Computed values

tetragonal (P42/nmc) ZrO2:Sc with Sc at a cation-site fraction of 6.25% and compensating V_O at an O-site fraction of 1.56%, epitaxial constraint: polar phase (111), biaxial strain +1%, orientation of lowest energy for this phase, 1 SQS, Zr30Sc2O63 | LDA (remark: not checked against measurements) | short lattice constant of the pseudocubic cell 5.049 Å | length of the middle pseudocubic axis 5.053 Å | long-axis lattice parameter of the pseudocubic cell 5.130 Å
amorphous In-Zn-O with In:Zn = 5:1, O atom (neighbours Zn at 2.03 Å (which has 4 O), In at 2.10 Å (5 O), In at 2.13 Å (6 O), Zn at 2.19 Å (5 O); H at 2.18 Å; 2.18 Å from the defect) at interstitial H (charge 0; as H on metal; nearest metals Zn at 1.9 Å, Zn at 2.8 Å, Zn at 3.0 Å, In at 3.0 Å and In at 3.1 Å) | HSE06 on r²SCAN geometries (remark: a learned potential made the glass; this form is never the stable one in HSE06) | site-projected s spin magnetisation (PAW sphere) 0.010 electrons | p contribution to the atom's net spin in its projector augmented-wave (PAW) sphere 0.108 electrons
Al(N(CH3)2)(C2H5) adsorbed on Al-terminated γ-TiAl(110) | rev-vdW-DF2 | Bader charge on the adsorbate (net) -0.48 e | ΔWF on adsorption, 1.37 nm² per adsorbate -0.35 eV | highest harmonic wavenumber of the adsorbate 2983 1/cm
Al2O3 on As-terminated GaAs(001), mean line of the regular Al atoms inside the amorphous Al2O3 in a stack | PBEsol ΔSCF on HSE06 geometries (remark: one small model of the interface) | Al 2p binding energy relative to the GaAs VBM, calibrated to one measured peak 75.88 eV
a-WO3 with 4.1 OH/nm² (W native oxide model), reaction O-H* + MoCp2H2 → O-MoH(C5H5)2* + H2 (MoCp2H2 = bis(cyclopentadienyl)dihydridomolybdenum), simulation cell cross-section 1.46 nm² | HSE06-D3(BJ)//r²SCAN+rVV10 (remark: not checked against measurements; one patch of a glass that a learned potential made) | net reaction energy with reactants and products at infinite separation -0.97 eV
bare α-Al2O3(0001) slab, etch step *Al + *OH + HBr(g) → *Al-Br + H2O(g) (HBr turning OH into H2O; once the site has reacted with 1 HBr), supercell cross-section 1.37 nm² | r²SCAN+rVV10 (remark: so low a frequency is only rough) | lower bound on the wavenumber of the unstable (imaginary) mode at the TS 127 1/cm
clean W(110) surface, MoF6 adsorbed on a full inhibitor layer of aniline (bound by aniline → C6H6N* + ½ H2; 2.0 per nm²), simulation cell cross-section 1.48 nm² | r²SCAN+rVV10 (remark: not checked against measurements) | adsorption energy for molecular (undissociated) adsorption, negative if favourable -4.57 eV
perovskite SrTiO3 with 1 Zn for Ti and 2 Ta for Ti in 4 formula units, lowest arrangement found, stress-free, space group P1, pseudocubic axes a ≤ b ≤ c | PBEsol on r²SCAN+rVV10 geometries (remark: not checked against measurements) | mean Born effective charge Z*_aa of O -2.84 e | average Born effective charge of O along the b axis -2.82 e | average Born effective charge of O along the c axis -2.87 e
beta-Ga2O3 [C2/m], Cr on Ga's site, charge +1, spin 1, on the Ga site with 6 O at a mean 2.00 Å, about Cs symmetry, nucleus: Cr with 6 O at 1.85 to 2.02 Å, part of the defect and with the most spin | PBEsol on HSE06 geometries (remark: not checked against measurements) | ⁵³Cr quadrupolar coupling constant C_Q 28.3 MHz
InGaZnO4 (amorphous, low density, 4.75 g/cm³), O atom (bonded to 1 In, 1 Ga and 2 Zn at 1.89 to 2.13 Å), quenched sample no. 1, free of defects | r²SCAN (remark: such values missed their lab check; a learned potential made the glass) | ¹⁷O QCC (C_Q) 3.17 MHz | η (EFG) 0.28
Pca2₁ Hf0.5Zr0.5O2 with 6.25% Ga on cation sites, compensated by vacancies on 1.56% of O sites, biaxially strained (-1%) (001) film, one Hf15Zr15Ga2O63 special quasi-random supercell, monodomain state, direction 1 the long axis and direction 3 the polar axis, with P measured from fluorite | r²SCAN (remark: not checked against measurements) | e33 piezoelectric coefficient -0.77 C m⁻² | e31 piezoelectric coefficient -1.24 C m⁻² | e32 piezoelectric coefficient -1.56 C m⁻² | e15 piezoelectric coefficient -0.15 C m⁻² | e24 piezoelectric coefficient 0.93 C m⁻²
Si(100)-(2×1), with one NH2 and one H on each dimer, and every NH2 on the same side of the row, recoil ejection of H from the surface, outward normal impulse on an outermost hydrogen atom bound to 1 surface nitrogen atom, 1.18 nm² simulation cell at 0 K | r²SCAN (remark: on a coarse k-mesh that may miss the band edges) | calculated VBM–CBM gap of the slab before the recoil kick 1.55 eV
P21/c HfO2 with 3.12% of the cations replaced by Be, charge-balanced by O vacancies at 1.56% site concentration, epitaxial constraint: polar phase (001), biaxial strain -2%, orientation of lowest energy for this phase, 1 SQS, Hf31BeO63 | r²SCAN+rVV10 | β 98.1 deg | crystal volume per cation-sublattice site 33.32 Å3 | mean biaxial stress (tension positive) -8.5 GPa
Pca2₁ Hf0.5Zr0.5O2 with 3.12% C on the cation sites, mechanically free, single SQS configuration Zr16Hf15CO64, uniform polarization flip, spacer layers turn polar and polar layers turn into spacers | HSE06 on r²SCAN+rVV10 geometries | calculated energy gap (at the transition state) 5.6 eV
Zn/Hf co-substituted wurtzite AlN with cation-site fractions of 12.5% Zn and 12.5% Hf, 0 GPa, Al36Zn6Hf6N48 quasirandom supercell, single configuration | r²SCAN (remark: the same calculation in r2SCAN+rVV10 missed its lab check) | ε∞ (E ⊥ c) 4.81 | ion-clamped dielectric constant parallel to c 5.08
(100)-oriented MgO with a clean surface, reaction Mg* + 2 Htfac(g) → Mg vacancy holding 2 H + Mg(tfac)2(g) (tfac = trifluoroacetylacetonate) at a top Mg atom (originally bonded to 5 O), 1.41 nm^2 surface supercell | r²SCAN+rVV10 (remark: this method missed its lab check on which materials etch) | overall reaction energy, normalized per atom removed -0.21 eV